DFT results

formula; case; method; change in the cell's dipole moment on adsorption (positive if its positive end points outward) [e Å]; adsorption-induced change in work function, ΔW [eV]; zero-point vibrational energy correction to E_ads [eV]; harmonic adsorption entropy at 250 °C and 1 bar [J/(mol K)]
bare Cu(111); dicarbonyl(methylcyclopentadienyl)(nitrosyl)molybdenum adsorbed, 0.88 nm² cell; r2SCAN+rVV10; 0.60; -1.22; -0.04; -199